* product complex of the gas-phase protolysis Al(CH3CH(CH3)O)(CH3)2 + CH3C(O)OH → Al(CH3C(O)O)(CH3)2 + CH3CH(CH3)OH, 2S+1 = 1: r2SCAN-D4//ωB97X-D3(BJ) (remark: not checked against measurements) 298 K enthalpy referenced to the isolated reactants -162.1 kJ mol⁻¹
* HfZrO₄ (Pc), W_Hf–La_Hf pair, chemically ordered alloy, most stable configuration at every charge state: r²SCAN (remark: the supercell may bias an open shell's anisotropy; not checked against measurements) lowest eigenvalue of the elastic dipole tensor in charge state 0 (positive for lattice expansion) 11.0 eV, second-largest principal component of the elastic dipole tensor for charge state 0 (positive if the defect expands the lattice) 14.0 eV, largest principal value of the elastic dipole tensor in charge state 0 (positive for lattice expansion) 18.1 eV
* wurtzite-structure GaN with 33.3% of its cation sites occupied by Nd, zero external stress, random alloy modelled by one Ga₃₂Nd₁₆N₄₈ SQS, no domain walls: r²SCAN (remark: not checked against measurements) 33 component of the piezoelectric stress tensor e 1.17 C m⁻², 31 component of the piezoelectric stress tensor e -0.74 C m⁻², 15 component of the piezoelectric stress tensor e -0.45 C m⁻², e31,f -1.30 C m⁻²
* AuAl2 (Fm-3m), Na on Al's site: r²SCAN (remark: not checked against measurements) Na impurity formation energy, referenced to bulk Na and bulk Al 1.28 eV
* Aurivillius-phase SrBi₂Ta₂O₉ (Cmc2₁), La_Bi center: HSE shortest La–O separation, defect charge +4 2.33 angstrom, lanthanum displacement from the lattice site in the +4 charge state 0.94 angstrom, shortest La–O separation, defect charge +2 2.39 angstrom, lanthanum displacement from the lattice site in the +2 charge state 0.68 angstrom, shortest La–O separation, defect charge 0 2.38 angstrom, lanthanum displacement from the lattice site in the 0 charge state 0.26 angstrom
* Ru(acac)3* -> Ru(CH₃C(O)CHC(CH₂)O)(acac)2* + H* on Ru(101̄5), acac precoverage 1.2 per nm², 1.69 nm² cell, acac: acetylacetonate: rev-vdW-DF2 (remark: this method missed its lab check on clean surfaces' barriers) activation barrier relative to the adsorbed reactant 0.27 eV, transition-state energy referenced to the vapour-phase reactant -4.31 eV, transition-state destabilisation relative to the clean surface, both energies referenced to the gas (positive = less stable) 0.84 eV
* amorphous ternary oxide containing gallium and zinc in a mole ratio of 1 to 5, O vacancy holding one H (charge 0; as H on metal; the missing O was bonded to 4 Zn; nearest metals Zn at 1.9 Å, Zn at 1.9 Å, Zn at 2.2 Å, Zn at 2.7 Å and Zn at 2.9 Å): r²SCAN (remark: not checked against measurements; a learned potential made the glass; it may ionize in a larger cell; this form is never the stable one in HSE06) square root of the second central moment of the full EPR spectrum due to In, Ga and H hyperfine interactions 3.5 mT, root-mean-square width of the entire electron spin resonance spectrum arising from indium, gallium and hydrogen hyperfine interactions (neglecting the nucleus that broadens it most) 2.5 mT, PR_spin (fraction of cell, ≈150 atoms) 0.062
* reaction of adsorbed Ir(CH₂CHCH₂)₃ with adsorbed O to give adsorbed Ir(CH₂CHCH₂)₂ and adsorbed CH₂CH(CH₂)O on Ir(111) pre-covered with 5.0 O atoms per nm², supercell area of 1.61 nm²: RPBE//rev-vdW-DF2 (remark: a lower path may have been missed; only an estimate, as no saddle converged) activation energy relative to the separately adsorbed reactants 2.00 eV
* gas-phase dissociation WCl5(OtBu) → WCl5 + OtBu: PBE0-D3(BJ)//ωB97X-D3(BJ) (remark: not checked against measurements) bond dissociation energy (BDE) at 0 K 2.94 eV
* monoclinic (P21/c) ZrO2 with V on 6.25% of the cation sites and N on 3.12% of the anion sites, stress-free, one quasi-random Zr30V2O62N2 cell: r2SCAN+rVV10 average clamped static dielectric constant 20.6, smallest eigenvalue of the static εr tensor at zero strain change 17.5, intermediate principal static dielectric constant at constant strain 22.2, highest principal static k value at fixed strain 22.3
* amorphous In-Zn oxide (In:Zn = 2:1), O atom (bonded to 2 In and 1 Zn; 3.10 Å from the defect) at two interstitial H from a split H2 (charge 0; as one H on metal and a hydroxyl; the metals nearest to either H are Zn at 1.8 Å, In at 2.0 Å, Zn at 2.5 Å, In at 2.6 Å and In at 2.6 Å): r²SCAN (remark: not checked against measurements; a learned potential made the glass; with the core hole its sign may differ) O 1s BE shift (initial state only) vs. mean O BE of the defect-free film -0.33 eV, change in the atom's initial-state O 1s binding energy on introducing the defect -0.15 eV
* low-density amorphous InGaZnO₄ (4.75 g/cm³), O atom (neighbours In at 2.06 Å (which has 4 O), In at 2.16 Å (5 O), Zn at 2.16 Å (4 O), In at 2.34 Å (6 O); 2.42 Å from the defect) at an O vacancy (charge +2; the missing O was bonded to 2 In and 2 Zn; nearest metals Zn at 1.9 Å, Zn at 2.3 Å, In at 2.3 Å, In at 3.0 Å and Zn at 3.3 Å), 1 eV broadening, energies calibrated against the measured ZnO peak: r2SCAN with a full core hole (remark: not checked against measurements; a learned potential made the glass; the structure isn't a minimum in HSE06; includes a lasting rearrangement of the glass) O K-edge absorption cross section at the 1st of 2 peaks 1.01 Mb, O K-edge XAS intensity at the top of peak 2 of 2 (as a cross section) 0.69 Mb
* amorphous oxide with a metal composition of In:Ga:Zn = 3:1:1, O atom (bonded to 2 In and 2 Ga; 3.09 Å from the defect) at an O vacancy holding one H (charge +1; as H on metal; the missing O was bonded to 3 In; nearest metals In at 2.0 Å, In at 2.1 Å, In at 2.3 Å, Zn at 2.8 Å and Ga at 3.3 Å): HSE06 on r2SCAN geometries (remark: such values missed their lab check; a learned potential made the glass; includes a lasting rearrangement of the glass) NQCC C_Q for ¹⁷O -1.93 MHz
* hydroxylated (001) face of monoclinic-phase ZrO₂ bearing 7.5 bridging OH groups per square nanometer, surface O atom (bonded to 2 Zr, and to Hf of the adsorbate; 0.2 Å below the adsorbate-free surface's top heavy atom; O-Zr 2.05 to 2.13 Å, O-adsorbate Hf 2.04 Å; one of 2 alike) beside the adsorbed product of the step O-H* + O-Hf(C5H5)(NMe2)2* → (O)2Hf(C5H5)(NMe2)* + HNMe2 (earlier: HfCp(NMe2)3 binds at O-H and loses NMe2 as HNMe2), coverage = 0.93/nm2: PBEsol ΔSCF on r2SCAN+rVV10 geometries (remark: its lab check passed, but had no case like this; the product may have lower forms) binding energy Eb of the oxygen 1s level with respect to the vacuum level of the surface without adsorbates (calibrated to one measured line) 534.95 eV, O 1s BE shift from the substrate signal -0.18 eV
* NiCp adsorbed on Al-terminated NiAl(100): rev-vdW-DF2 shortest adsorbate-to-substrate Ni–Al bond distance 2.45 angstrom, shortest Ni_ads–Ni_surf distance 2.75 angstrom, nickel–carbon bond length in the adsorbate 2.12 angstrom, d(C–C) in the adsorbate 1.43 angstrom
* organosilicate glass (SiCOH) with CH3/Si = 1/3 (Si₃₀C₁₀O₅₅H₃₀ model), reaction Si-CH3 + H2S → Si-SH + CH4 of one molecule with one Si-CH3 bond, lowest identified by screening such bonds: r2SCAN+rVV10 (remark: this method missed its lab check on reaction energies; the glass is a bond-switching model) reaction energy (relative to the gas-phase molecule and pristine glass, by-product in the gas phase, negative if exothermic) -0.68 eV